DFT (LDA) predicts that LaYSc2O6 (space group Pmn21) (remark: doubtful: it includes the strain energy of another functional's geometry) has an energy of mixing from LaScO3 and YScO3 in the Pnma structure of 9.43 meV/atom.
DFT-PBEsol gives La3YSc4O12 (space group Pm) an energy of mixing from LaScO3 and YScO3 in the Pnma structure of 7.536 meV/atom.